the cyclo[CH(SiCl2)CHCHCHCH](ad) → C5H5(ad) + SiCl2(ad) step on the Si termination of hexagonal MoSi2(10-11) was studied in harmonic transition-state theory on rev-vdW-DF2 (remark: this method missed its lab check on barriers), where its log10 of the forward rate constant in s⁻¹ (200 °C) equals 2.4, its log10 of the forward rate constant in s⁻¹ (300 °C) equals 4.4, its log10 of the forward rate constant in s⁻¹ (400 °C) equals 5.8 and its log10 of the backward rate constant in s⁻¹ (300 °C, per site at unit coverages) equals 6.7. Al(N(CH3)2)(CH3)2* → Al(CH3)2* + N(CH3)2* on the Al-terminated γ-TiAl(110) surface was studied in harmonic transition-state theory on rev-vdW-DF2 (remark: this method missed its lab check on barriers; further bonds break past the saddle), where its log10 of the forward rate constant in s⁻¹ (200 °C) equals 6.7, its log10 of the forward rate constant in s⁻¹ (300 °C) equals 7.9, its log10 of the forward rate constant in s⁻¹ (400 °C) equals 8.8, its log10 of the backward rate constant in s⁻¹ (300 °C, per site at unit coverages) equals 9.3 and its log10 of the reaction probability per collision from the gas (300 °C) equals 0.0. H transfer from EtCp* to the Ru(10-15) surface to form cyclo[C(CH2CH3)CCHCHCH]* and H* was studied in harmonic transition-state theory on optB88-vdW//rev-vdW-DF2 (remark: the same calculation in rev-vdW-DF2 missed its lab check on barriers), where its log10 of the forward rate constant in s⁻¹ (200 °C) equals 7.9, its log10 of the forward rate constant in s⁻¹ (300 °C) equals 8.8, its log10 of the forward rate constant in s⁻¹ (400 °C) equals 9.5 and its log10 of the backward rate constant in s⁻¹ (300 °C, per site at unit coverages) equals 6.5. cyclo[CCCHCHCH]* → CCHCHCHC* on the Al-terminated (110) slab of Al3Ti was studied in harmonic transition-state theory on RPBE//rev-vdW-DF2, where its log10 of the forward rate constant in s⁻¹ (200 °C) equals 6.8, its log10 of the forward rate constant in s⁻¹ (300 °C) equals 8.0, its log10 of the forward rate constant in s⁻¹ (400 °C) equals 8.9 and its log10 of the backward rate constant in s⁻¹ (300 °C) equals 13.1. Within harmonic transition-state theory on optB88-vdW//rev-vdW-DF2, the splitting of surface-bound AlO into adsorbed aluminum and oxygen atoms on Mo(111) (remark: the same calculation in rev-vdW-DF2 missed its lab check on barriers; the barrier may be too low, as DFT didn't follow the whole path) is found to have a log10 of the forward rate constant in s⁻¹ (200 °C) of 5.2, a log10 of the forward rate constant in s⁻¹ (300 °C) of 6.6, a log10 of the forward rate constant in s⁻¹ (400 °C) of 7.5 and a log10 of the backward rate constant in s⁻¹ (300 °C, per site at unit coverages) of 7.3. the reaction NH3* + I* → NH2* + HI* on the N/Ti-terminated TiN(100) surface was studied in harmonic transition-state theory on optB88-vdW//rev-vdW-DF2 (remark: the same calculation in rev-vdW-DF2 missed its lab check on barriers; a lower minimum lies just before the saddle), where its log10 of the forward rate constant in s⁻¹ (200 °C, per site at unit coverages) equals -6.2, its log10 of the forward rate constant in s⁻¹ (300 °C, per site at unit coverages) equals -2.8 and its log10 of the forward rate constant in s⁻¹ (400 °C, per site at unit coverages) equals -0.4. SiH2I(ads) → SiH2(ads) + I(ads) on TiSi(210) (Si termination, b < c < a setting) was studied in harmonic transition-state theory on r2SCAN+rVV10//rev-vdW-DF2 (remark: the same calculation in rev-vdW-DF2 missed its lab check on barriers; the saddle has no imaginary mode on a rigid slab), where its log10 of the forward rate constant in s⁻¹ (200 °C) equals 11.3, its log10 of the forward rate constant in s⁻¹ (300 °C) equals 11.5, its log10 of the forward rate constant in s⁻¹ (400 °C) equals 11.6 and its log10 of the backward rate constant in s⁻¹ (300 °C, per site at unit coverages) equals 10.9. dissociation of adsorbed MoOBr4 into MoOBr3* and Br* on Si-terminated Mo3Si(110) was studied in harmonic transition-state theory on rev-vdW-DF2 (remark: this method missed its lab check on barriers), where its log10 of the forward rate constant in s⁻¹ (200 °C) equals 11.2, its log10 of the forward rate constant in s⁻¹ (300 °C) equals 11.4, its log10 of the forward rate constant in s⁻¹ (400 °C) equals 11.6, its log10 of the backward rate constant in s⁻¹ (300 °C, per site at unit coverages) equals 5.0 and its log10 of the reaction probability per collision from the gas (300 °C) equals 0.0. Within harmonic transition-state theory on rev-vdW-DF2, the reaction Cu(Me-amd)* → Cu* + Me-amd* on Cu(111) (Me-amd: N,N'-dimethylacetamidinate) (remark: this method missed its lab check on barriers; the saddle has no imaginary mode on a rigid slab) is found to have a log10 of the forward rate constant in s⁻¹ (200 °C) of 11.3, a log10 of the forward rate constant in s⁻¹ (300 °C) of 11.5, a log10 of the forward rate constant in s⁻¹ (400 °C) of 11.7, a log10 of the backward rate constant in s⁻¹ (300 °C, per site at unit coverages) of 11.3 and a log10 of the reaction probability per collision from the gas (300 °C) of 0.0. the reaction Al(N(CH3)3)* → Al* + N(CH3)3* on Al/Sc-terminated Al3Sc(111) was studied in harmonic transition-state theory on rev-vdW-DF2 (remark: this method missed its lab check on barriers), where its log10 of the forward rate constant in s⁻¹ (200 °C) equals 7.4, its log10 of the forward rate constant in s⁻¹ (300 °C) equals 8.5, its log10 of the forward rate constant in s⁻¹ (400 °C) equals 9.2 and its log10 of the backward rate constant in s⁻¹ (300 °C, per site at unit coverages) equals 8.5. the reaction H2* → 2 H* on Al-terminated RuAl(100) precovered with 7.4 Al per nm² (1.07 nm² cell) was studied in harmonic transition-state theory on RPBE//rev-vdW-DF2 (remark: a stray imaginary mode, so a lower structure may lie near), where its log10 of the forward rate constant in s⁻¹ (200 °C) equals 2.3, its log10 of the forward rate constant in s⁻¹ (300 °C) equals 3.6 and its log10 of the forward rate constant in s⁻¹ (400 °C) equals 4.5. dissociation of adsorbed HN(CH3)2 into N(CH3)2* and H* on Si-terminated NbSi2(10-12) was studied in harmonic transition-state theory on optB88-vdW//rev-vdW-DF2 (remark: the same calculation in rev-vdW-DF2 missed its lab check on barriers), where its log10 of the forward rate constant in s⁻¹ (200 °C) equals 5.4, its log10 of the forward rate constant in s⁻¹ (300 °C) equals 6.7, its log10 of the forward rate constant in s⁻¹ (400 °C) equals 7.6, its log10 of the backward rate constant in s⁻¹ (300 °C, per site at unit coverages) equals 1.2 and its log10 of the reaction probability per collision from the gas (300 °C) equals -0.6. the reaction of adsorbed Ir(CH2CHCH2) with adsorbed O to give adsorbed Ir and adsorbed CH2CH(CH2)O on the (211) surface of iridium was studied in harmonic transition-state theory on rev-vdW-DF2 (remark: this method missed its lab check on barriers; the saddle is only one stage's, and another may be higher; DFT didn't follow the whole path), where its log10 of the forward rate constant in s⁻¹ (200 °C, per site at unit coverages) equals -13.2, its log10 of the forward rate constant in s⁻¹ (300 °C, per site at unit coverages) equals -8.7, its log10 of the forward rate constant in s⁻¹ (400 °C, per site at unit coverages) equals -5.5 and its log10 of the backward rate constant in s⁻¹ (300 °C, per site at unit coverages) equals 3.5. Within harmonic transition-state theory on RPBE//rev-vdW-DF2, the reaction N2* → 2 N* on Si/Ti-terminated C54-TiSi2(131) (axes a < b < c) is found to have a log10 of the forward rate constant in s⁻¹ (200 °C) of 4.0, a log10 of the forward rate constant in s⁻¹ (300 °C) of 5.5, a log10 of the forward rate constant in s⁻¹ (400 °C) of 6.6, a log10 of the backward rate constant in s⁻¹ (300 °C, per site at unit coverages) of -13.6 and a log10 of the reaction probability per collision from the gas (300 °C) of -9.8. CH3I* ⟶ CH3* + I* at the Ni-terminated (100) facet of δ-phase Ni2Si (lattice constants b < a < c) was studied in harmonic transition-state theory on optB88-vdW//rev-vdW-DF2 (remark: the same calculation in rev-vdW-DF2 missed its lab check on barriers), where its log10 of the forward rate constant in s⁻¹ (200 °C) equals 8.0, its log10 of the forward rate constant in s⁻¹ (300 °C) equals 8.8, its log10 of the forward rate constant in s⁻¹ (400 °C) equals 9.4, its log10 of the backward rate constant in s⁻¹ (300 °C, per site at unit coverages) equals -1.2 and its log10 of the reaction probability per collision from the gas (300 °C) equals 0.0. dissociation of adsorbed CH2OH into CHOH* and H* on Si-terminated TaSi2(10-12) was studied in harmonic transition-state theory on optB88-vdW//rev-vdW-DF2 (remark: the same calculation in rev-vdW-DF2 missed its lab check on barriers), where its log10 of the forward rate constant in s⁻¹ (200 °C) equals 2.1, its log10 of the forward rate constant in s⁻¹ (300 °C) equals 4.1 and its log10 of the forward rate constant in s⁻¹ (400 °C) equals 5.5. H transfer from EtCp* to the Rh(211) surface to form cyclo[C(CHCH3)CHCHCHCH]* and H* was studied in harmonic transition-state theory on rev-vdW-DF2 (remark: this method missed its lab check on barriers), where its log10 of the forward rate constant in s⁻¹ (200 °C) equals 10.0, its log10 of the forward rate constant in s⁻¹ (300 °C) equals 10.5, its log10 of the forward rate constant in s⁻¹ (400 °C) equals 10.8 and its log10 of the backward rate constant in s⁻¹ (300 °C, per site at unit coverages) equals 6.3. Within harmonic transition-state theory on RPBE//rev-vdW-DF2, N2* → 2 N* on Ni(111) is found to have a log10 of the forward rate constant in s⁻¹ (200 °C) of -13.4, a log10 of the forward rate constant in s⁻¹ (300 °C) of -9.0, a log10 of the forward rate constant in s⁻¹ (400 °C) of -6.0, a log10 of the backward rate constant in s⁻¹ (300 °C, per site at unit coverages) of -2.9 and a log10 of the reaction probability per collision from the gas (300 °C) of -23.8. Within harmonic transition-state theory on r2SCAN+rVV10//rev-vdW-DF2, the reaction SiCl2N(C(CH3)(NCH3))(CH3)* → Me-amd* + SiCl2* on Sc/Si-terminated ScSi(010) (axes c < a < b) (Me-amd: N,N'-dimethylacetamidinate) (remark: the same calculation in rev-vdW-DF2 missed its lab check on barriers; the program warned about an electronic state; further bonds break past the saddle) is found to have a log10 of the forward rate constant in s⁻¹ (200 °C) of 10.2, a log10 of the forward rate constant in s⁻¹ (300 °C) of 10.6, a log10 of the forward rate constant in s⁻¹ (400 °C) of 11.0 and a log10 of the backward rate constant in s⁻¹ (300 °C, per site at unit coverages) of 1.2. the reaction AlH(acac)* → Al(acac)* + H* on Al/Rh-terminated RhAl(110) (acac: acetylacetonate) was studied in harmonic transition-state theory on r2SCAN+rVV10//rev-vdW-DF2 (remark: the same calculation in rev-vdW-DF2 missed its lab check on barriers; an earlier saddle may be higher), where its log10 of the forward rate constant in s⁻¹ (200 °C) equals 13.0, its log10 of the forward rate constant in s⁻¹ (300 °C) equals 13.0, its log10 of the forward rate constant in s⁻¹ (400 °C) equals 13.1 and its log10 of the backward rate constant in s⁻¹ (300 °C, per site at unit coverages) equals 12.8. dissociation of adsorbed CHOH into COH* and H* on Si-terminated CoSi2(111) was studied in harmonic transition-state theory on rev-vdW-DF2 (remark: this method missed its lab check on barriers), where its log10 of the forward rate constant in s⁻¹ (200 °C) equals 1.5, its log10 of the forward rate constant in s⁻¹ (300 °C) equals 3.4, its log10 of the forward rate constant in s⁻¹ (400 °C) equals 4.8 and its log10 of the backward rate constant in s⁻¹ (300 °C, per site at unit coverages) equals 5.5. SiH2I2_ad → SiHI2_ad + H_ad on IrSi (011) (Si-terminated, axes b < a < c) was studied in harmonic transition-state theory on RPBE//rev-vdW-DF2 (remark: it probably has a faster way to split; the reactant is unbound in this method, so this means little), where its log10 of the forward rate constant in s⁻¹ (200 °C) equals 12.5, its log10 of the forward rate constant in s⁻¹ (300 °C) equals 12.5 and its log10 of the forward rate constant in s⁻¹ (400 °C) equals 12.4. bond cleavage in Mo(NH)(OH)* yielding MoO(NH)* and H* on the Mo/N-terminated (001) facet of β-phase Mo2N was studied in harmonic transition-state theory on RPBE//rev-vdW-DF2, where its log10 of the forward rate constant in s⁻¹ (200 °C) equals 4.4, its log10 of the forward rate constant in s⁻¹ (300 °C) equals 5.8, its log10 of the forward rate constant in s⁻¹ (400 °C) equals 6.8 and its log10 of the backward rate constant in s⁻¹ (300 °C, per site at unit coverages) equals -0.4. Within harmonic transition-state theory on optB88-vdW//rev-vdW-DF2, the reaction AlH2* + CoCl2* → AlH2Cl* + CoCl* on Al/Co-terminated CoAl(110) (remark: the same calculation in rev-vdW-DF2 missed its lab check on barriers; the saddle is only one stage's, and another may be higher; DFT didn't follow the whole path) is found to have a log10 of the forward rate constant in s⁻¹ (200 °C, per site at unit coverages) of 13.0, a log10 of the forward rate constant in s⁻¹ (300 °C, per site at unit coverages) of 13.1 and a log10 of the forward rate constant in s⁻¹ (400 °C, per site at unit coverages) of 13.1. the reaction NO* → N* + O* on N-terminated ε-TaN(10-11) was studied in harmonic transition-state theory on rev-vdW-DF2 (remark: this method missed its lab check on barriers), where its log10 of the forward rate constant in s⁻¹ (200 °C) equals 10.8, its log10 of the forward rate constant in s⁻¹ (300 °C) equals 11.2, its log10 of the forward rate constant in s⁻¹ (400 °C) equals 11.5 and its log10 of the backward rate constant in s⁻¹ (300 °C, per site at unit coverages) equals -13.7. the reaction Al(C2H5)2(acac)* → Al(C2H5)(acac)* + C2H5* on Al/Ni-terminated NiAl(110) (acac: acetylacetonate) was studied in harmonic transition-state theory on optB88-vdW//rev-vdW-DF2 (remark: the same calculation in rev-vdW-DF2 missed its lab check on barriers), where its log10 of the forward rate constant in s⁻¹ (200 °C) equals 2.3, its log10 of the forward rate constant in s⁻¹ (300 °C) equals 4.0, its log10 of the forward rate constant in s⁻¹ (400 °C) equals 5.2, its log10 of the backward rate constant in s⁻¹ (300 °C, per site at unit coverages) equals 0.0 and its log10 of the reaction probability per collision from the gas (300 °C) equals -7.0. the surface reaction SiI2N(C(CH3)(NCH3))(CH3)(ads) → Me-amd(ads) + SiI2(ads) on NiSi(111) (Ni/Si termination) (Me-amd: N,N'-dimethylacetamidinate) was studied in harmonic transition-state theory on r2SCAN+rVV10//rev-vdW-DF2 (remark: the same calculation in rev-vdW-DF2 missed its lab check on barriers; only an estimate, as no saddle converged), where its log10 of the forward rate constant in s⁻¹ (200 °C) equals 6.8, its log10 of the forward rate constant in s⁻¹ (300 °C) equals 7.8 and its log10 of the forward rate constant in s⁻¹ (400 °C) equals 8.5. Within harmonic transition-state theory on RPBE//rev-vdW-DF2, BH2N(CH3)2* dissociation into N(CH3)2* and BH2* on W(110) (remark: the barrier may be too low, as DFT didn't follow the whole path) is found to have a log10 of the forward rate constant in s⁻¹ (200 °C) of 3.3, a log10 of the forward rate constant in s⁻¹ (300 °C) of 5.2, a log10 of the forward rate constant in s⁻¹ (400 °C) of 6.6, a log10 of the backward rate constant in s⁻¹ (300 °C, per site at unit coverages) of 6.4 and a log10 of the reaction probability per collision from the gas (300 °C) of -0.1. dissociation of adsorbed SiF3 into SiF2* and F* on Si-terminated NiSi2(111) was studied in harmonic transition-state theory on r2SCAN+rVV10//rev-vdW-DF2 (remark: the same calculation in rev-vdW-DF2 missed its lab check on barriers), where its log10 of the forward rate constant in s⁻¹ (200 °C) equals 1.0, its log10 of the forward rate constant in s⁻¹ (300 °C) equals 2.9, its log10 of the forward rate constant in s⁻¹ (400 °C) equals 4.3 and its log10 of the backward rate constant in s⁻¹ (300 °C, per site at unit coverages) equals 6.7.